r²SCAN+rVV10 predicts that the reaction OH* + phenol → OPh* + H2O (surface group's replacement) on (101)-oriented alpha-cristobalite SiO2 with a silanol number of 4.9 OH/nm2 (all single silanols) (1.63 nm² cell) has a length of the new Si-O bond in the product of 1.63 Å.